DFT results

With SevenNet-0 (machine-learned potential), we obtain for Zr substituting for Hf in HfTiGe (space group P31m) (1 in 9) a ΔE_sub of -0.14 eV.
With PBEsol+SOC, we obtain for a Ru substitutional on As (Ru_As) (6-fold site) in monoclinic arsenic triselenide (space group C2/m) (site fraction 1/12) (remark: doubtful) a total magnetization of the cell of 0.431 Bohr magnetons, a largest on-site spin moment of 0.187 Bohr magnetons and a magnitude of the largest atomic orbital magnetic moment of 0.028 Bohr magnetons.
Calculations on triclinic Hf2Zr2C3 (space group P-1) with r2SCAN meta-GGA yield an a-axis lattice constant of 3.314 Å, a b of 5.702 Å, a lattice constant c of 5.734 Å, a theoretical density of 9.347 g/cm3, an avg. NN distance rNN of 2.269 Å and a closest atom–atom distance of 2.260 Å.
Calculations on the (1 1 0) face of orthorhombic bismuth trifluoride (space group Cmcm) (film 13.7 angstroms in thickness) with r2SCAN meta-GGA yield an avg. NN distance rNN of 2.194 Å, a film thickness measured between the outermost atomic centers of 13.10 Å and a closest atom–atom distance of 2.132 Å.
With r2SCAN+rVV10, we obtain for SnPtS2Te2 (space group Pm) (remark: doubtful: it includes the strain energy of another functional's geometry) a formation energy of -0.35 eV per atom.
With PET-OMat-S (machine-learned potential), we obtain for monoclinic PtPdV6Ge4 (space group Pm) an isotropic shear modulus μ (Hill approximation) of 50.56 GPa, a Young's modulus (Voigt–Reuss–Hill average) of 137.3 GPa, a highest Γ-point phonon frequency of the simulation cell of 316.8 cm⁻¹, a Poisson's ratio (Voigt–Reuss–Hill average) of 0.358, a polycrystalline P-wave velocity of 5.145 km s⁻¹ and a polycrystalline shear wave velocity of 2.418 km s⁻¹.
Calculations on neutral antisite Ag on the Co sublattice (Ag_Co) in tetragonal Co4AgSe8 (space group I-4m2) (26-atom simulation cell) with DFT-LDA yield a density of states within about 0.4 eV of the Fermi energy of 0.640 states/eV per atom.
Calculations on orthorhombic PtSnTe (space group Pca21) with DFT-LDA yield a density of states within about 0.4 eV of the Fermi energy of 0.171 states/eV per atom.
Calculations on the (110) surface of Sc5RhGa4 (space group P4/mmm) (7.0 Å film) with HSE06 hybrid DFT yield a density of states within about 0.2 eV of the Fermi energy of 0.628 states/eV per atom.
Calculations on the (1 0 0) face of orthorhombic ordered InP0.2As0.8 (space group Imm2) (film 8.5 angstroms in thickness) with r2SCAN meta-GGA yield a specific surface energy of 0.59 J m⁻².
Calculations on a neutral Zn vacancy (site 4 of 6) in Zn8SSe7 (space group P1) (32-atom cell) with DFT-LDA (remark: doubtful: the moment doesn't fit the electron count, so bands are partly filled on this k-mesh) yield a total magnetization of the cell of 0.647 Bohr magnetons and a largest on-site spin moment of 0.177 Bohr magnetons.
With r2SCAN meta-GGA, we obtain for a two-dimensional structure of ordered PtS0.75Se1.25 (remark: doubtful) an E_vac − E_VBM of 5.88 eV.